DFT results

ωB97M-V//ωB97X-D3(BJ) run on gas-phase dissociative ionization e⁻ + SiH2(NHMe2) → SiH2⁺ + HNMe2 + 2 e⁻ (remark: not checked against measurements) finished: 0 K thermochemical threshold energy = 10.43 eV
CCSD(T)//ωB97X-D3(BJ) run on the gas-phase dissociative ionization e⁻ + TeCl → Te + Cl⁺ + 2 e⁻ (remark: not checked against measurements) finished: 0 K thermochemical threshold energy = 15.46 eV